BaLaRu2Ge2 [P4mm], neutral germanium vacancy defect (v(Ge)) (site 2 of 2), 24-site supercell, all Δμ = 0 relative to the elemental phases by PET-OMAD-S (machine-learned potential) → formation enthalpy 3.38 eV
Ca3Ag3As2Sb [P31m], neutral silver-on-arsenic antisite (Ag(As)), 27-site supercell, all Δμ = 0 relative to the elemental phases by DFT (LDA) (remark: doubtful: it includes the strain energy of another functional's geometry) → formation enthalpy 2.58 eV
Ta5Rh [Cmmm], neutral rhodium-on-tantalum antisite (Rh(Ta)) (next to 2 Rh and 12 Ta), tantalum-rich, 36 atoms/cell by SevenNet-l3i5 (machine-learned potential) → formation enthalpy 0.02 eV
Ti7Co3 [P6_3mc], neutral titanium vacancy defect (v(Ti)) (site 3 of 3), titanium-rich, 40 atoms/cell by DFT (r2SCAN) → formation enthalpy 2.14 eV
double perovskite LiLa2ReO6, neutral lithium-on-lanthanum antisite (Li(La)), 40-site supercell, all Δμ = 0 relative to the elemental phases by hybrid DFT (HSE06) (remark: doubtful: it includes the strain energy of another functional's geometry) → formation enthalpy 4.30 eV
Ag9BS6 [P1], neutral silver vacancy defect (v(Ag)) (site 9 of 9), 32-site supercell, all Δμ = 0 relative to the elemental phases by DFT (LDA) (remark: doubtful: it includes the strain energy of another functional's geometry) → formation enthalpy 0.59 eV
ScZr2InN [P4/mmm], neutral oxygen interstitial (O(i)), 30-site supercell, all Δμ = 0 relative to the elemental phases by DFT (r2SCAN) → formation enthalpy -4.13 eV
BaPt2CuGa4 [R-3m], neutral Ba vacancy, 32-atom cell, from the pure elements by hybrid DFT (HSE06) (remark: doubtful: it includes the strain energy of another functional's geometry) → formation enthalpy 2.51 eV